A neutral Pt vacancy in PtCu2Al (I-4m2) (32-atom cell, from the pure elements) was studied in PET-OMAD-S (machine-learned potential), where its ΔE_f equals 2.35 eV.

Within DFT (r2SCAN), a neutral S vacancy defect in orthorhombic OSY (Cmce) (relative to the pure elements, supercell of 36 atoms) is found to have a ΔE_f of 0.12 eV.

Within hybrid DFT (HSE06), a neutral Sn vacancy defect (next to 3 Ge and 1 Sn) in monoclinic Ge₇Si₂Sn₃ (C2) (relative to the pure elements, supercell of 36 atoms) (remark: doubtful: it includes the strain energy of another functional's geometry) is found to have a ΔE_f of 1.72 eV.

Within r2SCAN+SOC, a neutral In vacancy in ZrInSn (Cmcm) (36-atom cell, from the pure elements) (remark: doubtful: it includes the strain energy of another functional's geometry) is found to have a ΔE_f of 1.30 eV.